Simulation summary

Crystal & Space group & Theory & Result \\
\hline
K2VF6 & C2/m & r²SCAN+U shifted to the HSE06 gap & refractive index at long wavelengths 1.53; electronic permittivity 2.35; refractive index at 589 nm 1.55; birefringence at long wavelengths 0.026; birefringence at 589 nm 0.028; Abbe number 46 \\
TlMgGaF6 & Imma & r²SCAN shifted to the HSE06 gap & refractive index at long wavelengths 1.55; electronic permittivity 2.41; refractive index at 589 nm 1.57; birefringence at long wavelengths 0.006; birefringence at 589 nm 0.006; Abbe number 47 \\
MgCr2Te4 & Fd-3m & r²SCAN+rVV10 shifted to the HSE06 gap & refractive index at long wavelengths 3.22; electronic permittivity 10.4; refractive index at 589 nm 4.03; onset of direct absorption at 1 per μm 1.41 eV; calculated onset above band gap 0.79 eV; onset of direct absorption at 10 per μm 1.68 eV \\
Ag3Sc3HfSe8 & R-3m & r²SCAN shifted to the HSE06 gap & refractive index at long wavelengths 2.88; electronic permittivity 8.27; refractive index at 589 nm 3.33; birefringence at long wavelengths 0.156; birefringence at 589 nm 0.338; onset of direct absorption at 1 per μm 2.37 eV \\
C6H17Ag2N3O5S2 & P21 & r²SCAN+rVV10 shifted to the HSE06 gap & refractive index at long wavelengths 1.82; electronic permittivity 3.33; refractive index at 589 nm 1.87; birefringence at long wavelengths 0.052; birefringence at 589 nm 0.065; Abbe number 21 \\
AgVP2S6 & P2/c & r²SCAN+rVV10 shifted to the HSE06 gap & refractive index at long wavelengths 2.66; electronic permittivity 7.07; refractive index at 589 nm 2.67; birefringence at long wavelengths 0.468; birefringence at 589 nm 0.456; onset of direct absorption at 1 per μm 1.65 eV \\
AgPtScO4 & Imma & r²SCAN shifted to the HSE06 gap & refractive index at long wavelengths 2.38; electronic permittivity 5.66; refractive index at 589 nm 2.54; birefringence at long wavelengths 0.094; birefringence at 589 nm 0.112; onset of direct absorption at 1 per μm 2.66 eV \\
TlBSe3 & Cc & r²SCAN shifted to the HSE06 gap & refractive index at long wavelengths 2.67; electronic permittivity 7.14; refractive index at 589 nm 3.02; birefringence at long wavelengths 0.317; birefringence at 589 nm 0.437; onset of direct absorption at 1 per μm 2.22 eV \\
C2H6S2 & P21/c & r²SCAN+rVV10 shifted to the HSE06 gap & refractive index at long wavelengths 1.76; electronic permittivity 3.11; refractive index at 589 nm 1.79; birefringence at long wavelengths 0.142; birefringence at 589 nm 0.157; Abbe number 36 \\
C6H8BaN6O8 & P-1 & r²SCAN+rVV10 shifted to the HSE06 gap & refractive index at long wavelengths 1.71; electronic permittivity 2.93; refractive index at 589 nm 1.74; birefringence at long wavelengths 0.368; birefringence at 589 nm 0.396; Abbe number 41 \\
C20H34N4O8 & P-1 & r²SCAN+rVV10 shifted to the HSE06 gap & refractive index at long wavelengths 1.65; electronic permittivity 2.73; refractive index at 589 nm 1.67; birefringence at long wavelengths 0.183; birefringence at 589 nm 0.199; Abbe number 40 \\
ordered Rb1.5K0.5AgSb & Pm & r²SCAN+rVV10 shifted to the HSE06 gap & refractive index at long wavelengths 2.60; electronic permittivity 6.74; refractive index at 589 nm 3.29; birefringence at long wavelengths 0.437; birefringence at 589 nm 0.802; onset of direct absorption at 1 per μm 2.24 eV \\